First-principles data

Sc2Au3Zn (P-3m1) | HSE06 | DOS within ~0.2 eV of E<sub>F</sub> 0.465 states/eV per atom